Calculated properties

Compound, Space group, System, Method, Remark, Result
the reaction SiH2I2* → SiH2I* + I* on Ni/Si-terminated NiSi(111) precovered with 2.6 PF3 per nm², -, 1.16 nm² cell, rev-vdW-DF2, not checked against measurements; it may split as it lands, reaction energy (each species adsorbed separately) -1.54 eV
vacant O site near the interface of SiO2 on both polar faces of GaN, -, "3.0 Å into the amorphous SiO2 from interface 1, the Ga face, (0001), of GaN against SiO2, total charge 0, reaction: among the atoms of Si-Si + a free H atom, a step that breaks Ga-O and forms Si-H", r2SCAN, "one path at one site in one model; the start was held apart, and is no minimum; not checked against measurements", energy of the initial state relative to the neutral site alone and a free H atom -1.24 eV
interstitial H atom near the interface of HfO2 with GaN(0001), -, "N-face (000-1) GaN/HfO2 interface 2, 0.1 Å on the GaN side, bonded to 1 N in charge state +1, to 3 Hf in charge state -1", TASK, "one site in one model; includes a wider rearrangement of the stack; the H stays a proton, with its electrons on the stack's own atoms; not converged with the cell's size; the same calculation in HSE06 missed its lab check", effective correlation energy U (charge 0) -2.28 eV
bare Pt(111), -, "surface Pt atom (bonded to 2 H and 9 Pt; 0.1 Å above the adsorbate-free surface's top heavy atom; one of 2 alike) beside reacted Si2H6 (split into 2 × SiH (on Pt) and 4 × H (on Pt)), coverage 0.94 per nm²", PBEsol ΔSCF on r²SCAN+rVV10 geometries, "its lab check passed, but had no case like this; other products may be lower", "core-level Pt 4f7/2 binding energy (from the Fermi level, calibrated to one measured line) 70.97 eV; core-level Pt 4f7/2 binding-energy shift (relative to the substrate's own line) -0.09 eV"
manganese replacing one host atom in the outermost plane of the copper (100) surface, -, -, rev-vdW-DF2, -, height of Mn above the clean surface's top atoms 0.18 Å; displacement of Mn from the lattice site 0.18 Å; distance from Mn to the nearest Cu 2.58 Å; Bader charge of Mn 0.55 e; change in the slab's magnetic moment 4.4 μB; largest displacement of a host atom 0.03 Å
acid dissociation [Ta(H2PO4)2(OH)3(H2O)] ⇌ [Ta(HPO4)(H2PO4)(OH)3]⁻ + H2O + H⁺ in aqueous solution, -, "ligand, in any protonation state: phosphate", PBE0-D3(BJ)/SMD//B3LYP-D4 with no outer waters and a literature proton hydration energy, the same calculation in ωB97M-V/SMD missed its lab check; the method's mean absolute error on like measurements is 4.1 log units, pKa at 25 °C 3.0
luzonite Ga3AlAs4, P-43m, "Cd on Al's site, an ordered alloy", DD-RSH-CAM, may be too deep; this method missed its lab check, transition level above valence band (0/-1) 0.30 eV; transition level below conduction band (0/-1) 1.59 eV
N2H4* → 2 NH2* step on Mo(110) bearing an adlayer of 2.7 N(CH3)2/nm², -, slab area 1.12 × 10⁻¹⁴ cm² per cell, rev-vdW-DF2, -, N-N distance in the transition state (breaking bond) 1.74 Å; magnitude of the transition state's imaginary frequency (rigid slab) 554 cm-1; net Bader charge on the adsorbate in the transition state -0.22 e; zero-point correction to the forward barrier -0.08 eV
the reaction Ru(cyclo[CH2CHCHCHCHCH])(PhEt)* → Ru(PhEt)* + cyclo[CH2CHCHCHCHCH]* on Ru(10-11), -, PhEt: ethylbenzene, harmonic transition-state theory on r²SCAN+rVV10//rev-vdW-DF2, the same calculation in rev-vdW-DF2 missed its lab check on barriers; the saddle is mainly another motion than the bond's breaking, "log10 of the backward rate constant in s⁻¹ (300 °C, per site at unit coverages) 9.7"
amorphous form of In2O3, -, "O atom (bonded to 4 In; 3.93 Å from the defect) at interstitial H (charge +1; as a hydroxyl; nearest metals In at 2.6 Å, In at 2.7 Å, In at 3.1 Å, In at 3.3 Å and In at 3.4 Å)", r2SCAN, such values missed their lab check; a learned potential made the glass; includes a lasting rearrangement of the glass, quadrupole coupling C_Q of ¹⁷O -1.82 MHz; field-gradient asymmetry η 0.69
gaseous ZrCl3(O2CH), -, name: trichloro(formato)zirconium, binary-encounter-Bethe (BEB) theory on G0W0 levels//ωB97X-D3(BJ), not checked against measurements, "electron-impact ionization rate coefficient (Maxwellian electrons, kT = 2 eV) 2.6e-16 m³/s; electron-impact ionization rate coefficient (Maxwellian electrons, kT = 3 eV) 2.8e-15 m³/s; electron-impact ionization rate coefficient (Maxwellian electrons, kT = 5 eV) 2.1e-14 m³/s; electron-impact ionization rate coefficient (Maxwellian electrons, kT = 10 eV) 1.2e-13 m³/s"
In dangling bond (back-bonded to two P and one O) near the Al2O3/In-terminated InP(001) interface, -, "0.4 Å into the InP from interface 2, the lower cation-terminated (001) face of InP against Al2O3, total charge 0, reaction: In• + HCl → In-Cl + H", HISS + transition-state theory with a kT/h prefactor, "one path at one site in one model; the dangling bond's spin starts on another atom; the released atom ends up bonded, not free; may include a change elsewhere in the stack; not checked against measurements", log10 of the zero-point-corrected reverse rate per second (at 125 °C) -7.2; log10 of the zero-point-corrected reverse rate per second (at 400 °C) 1.3